DFT results

| Formula | Case | Theory | Remark | Result |
|---|---|---|---|---|
| Si3N4/Al0.25Ga0.75N stack with interfaces on the polar Al0.25Ga0.75N faces | N vacancy (charge +1; 2.3 Å into the amorphous Si3N4 from the interface at the N face (000-1) of Al0.25Ga0.75N; nearest its centre are H at 1.3 Å, N at 1.6 Å and Si at 1.8 Å) in a stack | PBEsol on HSE06 geometries | atoms' shifts narrowly missed their lab check; one small model of the interface; includes a wider rearrangement of the stack; a bond of the stack has broken; a lower structure may be missing | initial-state N 1s binding-energy shift caused by the defect (one atom 3.6 Å from the defect's centre, the 2nd highest in value of 3 sorts there) 0.19 eV; initial-state N 1s binding-energy shift caused by the defect (one atom 3.6 Å from the defect's centre, the highest in value of 3 sorts there) 1.65 eV |
| SiO2 on Si3N4 | N dangling bond (backed by two Si) (charge 0; spin moment 1 μB; 4.4 Å into the amorphous Si3N4 from the interface; nearest its centre are N at 0.0 Å, Si at 1.7 Å and Si at 1.7 Å) in a stack | PBEsol on HSE06 geometries | atoms' shifts narrowly missed their lab check; one small model of the interface | initial-state N 1s binding-energy shift caused by the defect (one atom 2.9 Å from the defect's centre, the lower in value of 2 sorts there) -0.26 eV; initial-state N 1s binding-energy shift caused by the defect (mean over 2 atoms 2.9 Å from the defect's centre, the higher in value of 2 sorts there) -0.11 eV; initial-state Si 2p binding-energy shift caused by the defect (one atom 2.9 Å from the defect's centre) -0.12 eV; initial-state N 1s binding-energy shift caused by the defect (one atom 3.0 Å from the defect's centre) 0.21 eV; initial-state N 1s binding-energy shift caused by the defect (one atom 3.1 Å from the defect's centre) 0.00 eV; initial-state N 1s binding-energy shift caused by the defect (mean over 2 atoms 3.2 Å from the defect's centre) 0.07 eV |